[r2SCAN+rVV10] a-SiO2 (4.1 OH/nm²), band of the Si-O stretch of OH bonded to Si (mixed with the motion of the slab's own bonds; the lower in wavenumber of 2 such; one mode per cell) at the reacting site before the step O-SiHCl2* + H2O → O-SiHCl(OH)* + HCl (earlier: SiHCl3 binds at O-H and loses Cl as HCl), cell area 1.5 nm² (remark: not checked against measurements; one small patch, and a learned potential made the glass): IR intensity per cell with the field normal to the surface = 20 km/mol
[ωB97M-V//PBE0-D3(BJ)] the gas-phase reaction Cu(dmap)2 → Cu(CH3N(CH3)CH2CHO)(dmap) + CH3, dmap: 1-dimethylamino-2-propoxide (remark: not checked against measurements; a species has a lower, rearranged form): enthalpy change for the reaction at 298 K = 278.9 kJ/mol
[PBE0-D3(BJ)//ωB97X-D3(BJ)] gas-phase dissociation SnF4(NHMe2) → SnF4 + HNMe2 (remark: not checked against measurements): BDE at 0 K = 1.41 eV
[r2SCAN + Boltzmann transport with a constant relaxation time] AlB2-type CaGa2 (No. 191), after r2SCAN structural relaxation (remark: this method missed its lab check on Hall coefficients for a constant mean free path; the lattice has imaginary phonons at 295 K in one or more functionals; a component's sign depends on the scattering that is assumed): weak-field ordinary Hall coefficient at 295 K with the magnetic field along the a axis = -1.43 ×10⁻¹⁰ m³/C, low-field ordinary R_H (295 K, H ∥ c) = 13.7 ×10⁻¹⁰ m³/C, directionally averaged low-field Hall coefficient R_0 at T = 295 K = 3.61 ×10⁻¹⁰ m³/C
[r2SCAN-D4//ωB97X-D3(BJ)] prereaction complex for the ligand exchange WOCl4(g) + BH3(g) → WH(O)Cl3(g) + BH2Cl(g), singlet spin state (remark: not checked against measurements): H_rel (298 K, separated reactants as zero) = -66.5 kJ/mol
[HSE06 on r2SCAN geometries] amorphous mixed oxide of indium, gallium and zinc in the atomic proportions 1:2:1, O atom (bonded to 2 Ga and 1 Zn; to 3 Ga and 1 Zn without the defect; 2.49 Å from the defect) at an O vacancy holding one H (charge +1; as H on metal; the missing O was bonded to 1 In, 2 Ga and 1 Zn; nearest metals Ga at 1.8 Å, Ga at 2.1 Å, In at 2.2 Å, Zn at 2.4 Å and Zn at 3.6 Å) (remark: such values missed their lab check; a learned potential made the glass): C_Q(¹⁷O) = -5.70 MHz
[r²SCAN] AlAs (No. 216), [111] tensile deformation with full transverse and shear relaxation: lateral strain normal to both the tensile axis and [1-10] at 1% elongation = -0.2 %, lateral strain normal to both the tensile axis and [1-10] at 2.5% elongation = -0.5 %, lateral strain normal to both the tensile axis and [1-10] at 5% elongation = -0.9 %, lateral strain normal to both the tensile axis and [1-10] at 7.5% elongation = -1.2 %, lateral strain normal to both the tensile axis and [1-10] at 10% elongation = -1.4 %, lateral strain normal to both the tensile axis and [1-10] at 12.5% elongation = -1.6 %
[ωB97X-D3(BJ)] gaseous PtHMe3⁻, doublet, anion of: hydridotrimethylplatinum: minimum stockholder (Hirshfeld) spin population summed over the atoms of one methyl ligand = 0.02, highest Hirshfeld spin population on one methyl ligand = 0.20